Simulation summary

orthorhombic MgZn₂O₃ (Imm2) was studied in r2SCAN meta-GGA, where its average energy of the polar LO modes equals 74 meV.